When V₄Ta₂C₃ in P3m1, No. 156 is calculated with GGA-PBEsol, the ΔH_f is -0.5 eV per atom.
We ran r2SCAN meta-GGA on PbSr₄Se₅ in I4/m, No. 87 and found that its ΔH_f is -2.0 eV per atom.
When W₃Ta₂Ti in Amm2, No. 38 is calculated with HSE06 hybrid DFT (remark: doubtful: it includes the strain energy of another functional's geometry), the ΔH_f is 0.0 eV per atom.
When MgSnSeTe in P6₃mc, No. 186 is calculated with SCAN (remark: doubtful: it includes the strain energy of another functional's geometry), the ΔH_f is -0.7 eV per atom.
We ran r2SCAN meta-GGA on TiNbMoP3 in R3 and found that its ΔH_f is -1.0 eV per atom.
When PtV₄ in C2/m, No. 12 is calculated with HSE06 hybrid DFT, the ΔH_f is -0.3 eV per atom.
We ran r2SCAN meta-GGA on GaCuTi₄N₂ in P-6m2, No. 187 and found that its ΔH_f is -1.2 eV per atom.
When InAgCdCa in F-43m, No. 216 is calculated with HSE06 hybrid DFT, the ΔH_f is -0.3 eV per atom.
We ran MS2 on Ge₃Sn₅ in P-43m, No. 215 (remark: doubtful: it includes the strain energy of another functional's geometry) and found that its ΔH_f is 0.0 eV per atom.
When Au2CdI4 in I-42m is calculated with LDA+SOC, the ΔH_f is -0.4 eV per atom.
When Mn₄TiHf in F-43m, No. 216 is calculated with AM05, the ΔH_f is -0.3 eV per atom.
When Hf₅Sc in P-62m, No. 189 is calculated with vdW-DF, the ΔH_f is 0.0 eV per atom.
We ran DFT-LDA on HfSrSb in I4/mmm, No. 139 (remark: doubtful: it includes the strain energy of another functional's geometry) and found that its ΔH_f is -0.6 eV per atom.
When SrNiCuGa in R3m is calculated with r²SCAN-L, the ΔH_f is -0.3 eV per atom.
When BAl3N2P2 in P3m1 is calculated with r²SCAN+SOC, the ΔH_f is -0.4 eV per atom.
We ran r2SCAN meta-GGA on InLuB₂O₆ in R-3, No. 148 and found that its ΔH_f is -2.8 eV per atom.
When MgScV2N in P4/mmm is calculated with GGA-PBEsol, the ΔH_f is -0.5 eV per atom.
We ran MACE-MPA-0 (machine-learned potential) on GeZr₂TiO₈ in Cmm2, No. 35 and found that its ΔH_f is -2.9 eV per atom.
When InZnAuHf in F-43m, No. 216 is calculated with PET-OMAD-S (machine-learned potential), the ΔH_f is -0.2 eV per atom.
When Tl3VSe3S in R3m is calculated with r²SCAN+SOC, the ΔH_f is -0.6 eV per atom.
When AlGa₂InSb₄ in Pmm2, No. 25 is calculated with GGA-PBEsol, the ΔH_f is -0.1 eV per atom.
When Ag₂Ti in P6/mmm, No. 191 is calculated with MACE-MPA-0 (machine-learned potential), the ΔH_f is 0.1 eV per atom.
When Zn₂SrBaO₄ in Pmn2₁, No. 31 is calculated with DFT-LDA, the ΔH_f is -2.6 eV per atom.
When Al₃Ru₂Ta in P4mm, No. 99 is calculated with r2SCAN meta-GGA, the ΔH_f is -0.6 eV per atom.
We ran TM on ZrTi3Au4 in P4mm (remark: doubtful: it includes the strain energy of another functional's geometry) and found that its ΔH_f is -0.4 eV per atom.
When InRh₂Cd in Fm-3m, No. 225 is calculated with HSE06 hybrid DFT, the ΔH_f is -0.5 eV per atom.
When TiRhP in P-62m is calculated with WC (remark: doubtful: it includes the strain energy of another functional's geometry), the ΔH_f is -1.2 eV per atom.
We ran GGA-PBEsol on Nb2AlC in R3m and found that its ΔH_f is -0.6 eV per atom.
We ran GGA-PBEsol on HgAu₂SiTe₄ in I-42m, No. 121 and found that its ΔH_f is 0.0 eV per atom.
We ran HSE06 hybrid DFT on NbCu2Ag in P4/mmm and found that its ΔH_f is 0.1 eV per atom.
When ZnHg5Te6 in I222 is calculated with PET-OMat-S (machine-learned potential), the ΔH_f is -0.1 eV per atom.
We ran PET-OMAD-S (machine-learned potential) on ZnAg₂Mg in Fm-3m, No. 225 and found that its ΔH_f is -0.2 eV per atom.